Computed values

formula	symmetry	method	remark	energy of mixing from CaZnO2 and CaZnS2 in the Pmmn structure [meV/atom]
CaOSZn	Pmm2	r2SCAN+rVV10	doubtful: it includes the strain energy of another functional's geometry	224.4